LDA run on monolayer AlInS3 in the α-In2Se3 structure with atomic sequence S–Al–S–In–S from bottom to top, polar structure (tetrahedral metal below), homogeneous polarization reversal with the lattice held fixed (remark: not checked against measurements) finished: energy barrier to reverse the polar form = 155.86 meV per 5-atom cell, back-switching barrier from the reversed form = 46.67 meV per 5-atom cell
r2SCAN run on monolayer In2S2Se in the α-In2Se3 structure with atomic sequence S–In–Se–In–S from bottom to top, uniform switching path, fixed lattice constants (remark: not checked against measurements) finished: E_b for polarization switching = 27.53 meV per 5-atom cell
HSE06 on r2SCAN+rVV10 geometries run on one-layer GaInSe2Te sheet isostructural with α-In2Se3, atomic layers Se-Ga-Te-In-Se counted from the bottom, polar structure (tetrahedral metal below), homogeneous polarization reversal with the lattice held fixed (remark: not checked against measurements; rough, as the gap is nearly or fully closed; not at this method's own saddle) finished: energy barrier to reverse the polar form = 250.35 meV per 5-atom cell
HSE06 on r2SCAN+rVV10 geometries run on an α-In2Se3-type monolayer of AlInS2Se (S-Al-Se-In-S from the bottom), the polar form is the one with its fourfold metal below, uniform polarization reversal at fixed lattice (remark: not checked against measurements; not at this method's own saddle) finished: energy barrier to reverse the polar form = 118.98 meV per 5-atom cell